We ran DD-PBE0 on HSE06 geometries on a gallium–magnesium defect pair (Ga_Al–Mg_Al) in α-Al2O3 (charge +1, spin 1, about C1 symmetry, nucleus: O with 4 Al at 1.88 to 2.05 Å, 7.2 Å from the atom with the most spin) and found that its isotropic hyperfine interaction with the oxygen-17 nucleus is -12.5 MHz, its ¹⁷O anisotropic hfi parameter (A∥ − a)/2 is -13.7 MHz and its Voronoi atomic spin population ρ is 0.157 electrons.
When a strontium–vacancy defect pair (Sr_Hf–V_O) in monoclinic HfO2 (space group P21/c) (charge -1, spin 1/2, on the O site with 3 Hf at a mean 2.08 Å, about C1 symmetry, nucleus: O with 3 Hf at 2.06 to 2.13 Å, 2.13 Å from the atom with the most spin) is calculated with r²SCAN on HSE06 geometries (remark: in a test radical the isotropic part was over 25% off the all-electron value), the isotropic hyperfine interaction with the oxygen-17 nucleus is -10.6 MHz and the ¹⁷O anisotropic hfi parameter (A∥ − a)/2 is -2.70 MHz.